* α-cristobalite SiO2(101) with 4.9 Si-CH3 per nm² and adsorbed F2, coverage 0.61 per nm², reacted: split into CH3F (with CH3 from the surface, unbound) and F (on Si), 1 F-F bond opened: RPBE-D3//r²SCAN+rVV10 (remark: not checked against measurements; other products may be lower) reactive adsorption energy from the gas (negative if exothermic) -5.99 eV
* a-Al2O3 on a-SiO2, Si atom (bonded to 4 O at 1.58 to 1.78 Å; 2.9 Å from the defect's centre; 0.5 Å into the amorphous SiO2 from the interface) at an O vacancy (charge +2; 1.7 Å into the amorphous SiO2 from the interface) in a stack: PBEsol ΔSCF on HSE06 geometries (remark: atoms' shifts narrowly missed their lab check; one small model of the interface; atoms move off their sites; not converged with the cell's size; the frozen core made Si's shifts 12% too large in test molecules) Si 2p core-level shift relative to the same atom in the defect-free structure 1.81 eV, initial-state component of the Si 2p CLS vs. the same atom in the defect-free cell 1.87 eV, screening part of the defect-induced Si 2p core-level shift (same atom, with vs. without the defect) -0.06 eV
* single gas-phase pair of neutral Cr and Ru atoms, lowest-energy electronic state found: scalar-relativistic r²SCAN energy of the HOMO with the atoms 2 Å apart -3.49 eV
* Al(C2H5)Cl adsorbed on Al-terminated θ-CuAl2(001): r²SCAN+rVV10//rev-vdW-DF2 (remark: the same calculation in rev-vdW-DF2 missed its lab check) formation energy w.r.t. Al(s) + CH4(g) + HCl(g) + H2(g) -0.61 eV
* CH3NHCH2* dissociation to CH3NHCH* + H* at the (111) surface of iridium: harmonic transition-state theory on r²SCAN+rVV10//rev-vdW-DF2 (remark: the same calculation in rev-vdW-DF2 missed its lab check on barriers) log10(k1/s⁻¹), forward step, T = 200 °C 10.0, log10(k1/s⁻¹), forward step, T = 300 °C 10.5, log10(k1/s⁻¹), forward step, T = 400 °C 10.9, lg(k_rev/s⁻¹) at 300 °C, site-normalised, unit coverages 7.2
* ZrO2:(Lu,Ta) in the polar Pca2₁ phase, on 12.5% and 12.5% of cation sites respectively, zero stress, single Zr24Lu4Ta4O64 SQS, homogeneous polarization switching via Pbcm, O ions crossing the cation planes: DFT-LDA (remark: the same calculation in r2SCAN+rVV10 missed its lab check; real films switch at far lower fields) intrinsic coercive field from the maximum slope of the switching path, forward 15.6 MV/cm, intrinsic coercive field from max. dE/dP along the path, backward switching 16.7 MV/cm
* gaseous GaC3H7S2 in the saturated vapor over solid Ga2(C2H4S2)2(Me)2 (C2H4S2 has SMILES [S-]CC[S-]), P-1 molecular crystal with 1 formula unit in the primitive unit cell: rev-vdW-DF2 (remark: this method missed its lab check on differences between like compounds; melting and decomposition are ignored; this method overstates metal-organics' vapor pressures, on average over tenfold; a free molecule has an imaginary mode; this functional's sublimation energies depend on the pseudopotentials) amount fraction at the temperature at which the equilibrium vapour pressure is 1 Torr 0.37
* porous carbon-doped oxide (SiCOH) with a methyl-to-silicon ratio of 2:3 (Si27C18O45H54 supercell), one Kr atom, at the limiting aperture of a single model cell, centered 2.49 Å from the closest atom of the undeformed glass, with a nearest contact of 2.95 Å from diffusant Kr to network H: r²SCAN on r²SCAN+rVV10 geometries (remark: not checked against measurements; the glass is a bond-switching model) overall permeation barrier along the optimal minimum-energy path (MEP) through the glass, referenced to the isolated gas species 0.05 eV, diffusion activation energy ED (maximum along the most favourable pathway through the glass, measured from the most stable site) 0.10 eV
* anatase titanium dioxide, Ag interstitial: HSE (remark: a further charge may be stable; a lower state may be missing; this method missed its lab check) maximum stable charge state, q_max 3 e, minimum stable charge q_min 0.00 e
* monoclinic zirconia, H-H pair (H_i–H_i), charge +1, spin 1/2, about C1 symmetry, nucleus: Zr with 7 O at 2.05 to 2.29 Å, 3.32 Å from the atom with the most spin: DD-PBE0 on HSE06 geometries (remark: hardly checked against measurements for such a metal; this charge is never the stable one; much of the isotropic part may be the PAW potential's error; the isotropic part is numerically unsure by about 3 MHz; the orbital term is left out, and may be large; the isotropic part lacks core polarization) isotropic hyperfine parameter a for zirconium-91 9.23 MHz
* NiSi (Pnma), MnP-type structure, axes b < a < c, in compression along [100], other stresses relaxed: GGA-PBEsol (remark: not well converged with the k-mesh, so an early peak may not be real) compressive Cauchy stress at a compressive strain of 0.8% 1.43 GPa, compressive Cauchy stress at a compressive strain of 2% 3.49 GPa, compressive Cauchy stress at a compressive strain of 4% 7.30 GPa, compressive Cauchy stress at a compressive strain of 6% 12.8 GPa, compressive Cauchy stress at a compressive strain of 8% 18.6 GPa, compressive Cauchy stress at a compressive strain of 10% 24.0 GPa
* the reaction CoCl* + H* → Co* + HCl* on Si-terminated CoSi2(111): optB88-vdW//rev-vdW-DF2 (remark: the same calculation in rev-vdW-DF2 missed its lab check) activation energy Ea (reference: reactants adsorbed separately) 1.32 eV